| compound | symmetry | system | functional | remark | result |
|---|---|---|---|---|---|
| CaKRbH4 | I4mm | - | HISS+SOC | - | calculated band gap 5.0 eV |
| Y6N3S2O | C2/m | - | r²SCAN+rVV10 | - | formation energy -2.3 eV/atom |
| TiTaNb2Si2 | Immm | - | PBEsol | - | density of states within about 0.4 eV of the Fermi level 0.573 states/eV per atom; highest zone-centre vibration of the computed cell 412.0 cm⁻¹ |
| CaCo2SiGe | I4mm | - | HISS | - | volume 15 Å³/atom |
| InLaF6 | Fm-3m | - | PBEsol | without LO-TO splitting | highest zone-center phonon frequency 584 cm-1 |
| HfCu3S4 | P-43m | - | r2SCAN | - | lattice constant a 5.533 Å; density 4.877 g/cm³; mean distance to the nearest neighbour 2.380 Å; mean distance from S to its 4 nearest neighbours 2.386 Å |
| TiVCN | R-3m | - | r2SCAN | - | density of states within about 0.2 eV of the Fermi level 0.445 states/eV per atom |
| AlB2-type titanium diboride | P6/mmm | uniaxial strain ∥ [11-20]: -2.25%, transverse dimensions constant | r2SCAN | - | lowest optical phonon at the zone centre (negative if imaginary) 521.1 cm⁻¹ |
| PtVHfS6 | P3m1 | in the HfNbPtS6 lattice | OFR2 | - | net magnetic moment 0.1 μB/atom |
| VTi2Si2 | P4/mbm | - | BEEF-vdW | - | calculated band gap 0.0 eV |
| La4SeS3F4 | Fmm2 | - | vdW-DF2 | - | volume 22 Å³/atom |
| Al2Pd3Y | P6/mmm | - | HSE06 | - | calculated band gap 0.0 eV |